Calculated properties

ZrW$_3$TiC$_5$ (space group #160), pressure: 12 GPa; DFT-PBEsol; theoretical bandgap 0.00 eV
LaYLu2O6 (space group R32); vdW-DF-C09; harmonic average of the effective mass of holes over crystal directions 0.876 m₀